First-principles data

We ran WC on AgCuZrS3 [Cmcm, no. 63] and found that its average electron effective mass is 0.37 m0. When SnSiO4 [Cc, no. 9] (-1.5% strain along [100], no Poisson relaxation) is calculated with PBE, the average electron effective mass is 0.76 m0. We ran r2SCAN on rutile titania [P42/mnm, no. 136] (remark: doubtful) and found that its average electron effective mass is 0.88 m0. In the lab, TiO2 (anatase, I41/amd) shows an electron mass of 1 m_e (smallest effective mass, slightly oxygen-deficient). We ran RPBE+D3 on SnGeN2 [Ima2, no. 46] (remark: doubtful: the differences between the cells may be largely numerical noise or rounding) and found that its average electron effective mass is 0.27 m0. When Li2Hf2O5 [P4/mmm, no. 123] is calculated with LDA, the average electron effective mass is 0.52 m0. We ran PBE+D3(BJ) on Ga5Al3Se8 [P3m1] (+2% biaxial strain in the (0001) plane) and found that its average electron effective mass is 0.13 m0. We ran r2SCAN on Ti3N2O3 [Cm, no. 8] (+1% biaxial strain parallel to (010), zero out-of-plane strain) and found that its average electron effective mass is 0.97 m0. When orthorhombic zinc silicon nitride [Pna21, no. 33] is calculated with LDA, the average electron effective mass is 0.39 m0. We ran PBE on Cd2ZnS3 [C2, no. 5] (+1% equibiaxial strain in (001)) and found that its average electron effective mass is 0.14 m0. When KLaTi2O6 [Amm2, no. 38] (cell parameters taken from KLaZr2O6) is calculated with WC, the average electron effective mass is 1.89 m0. When Ga3AlO6 [R3] is calculated with PBE+D3(BJ), the average electron effective mass is 0.26 m0. We ran SCAN on In2GeSiO7 [Cm, no. 8] and found that its average electron effective mass is 0.32 m0.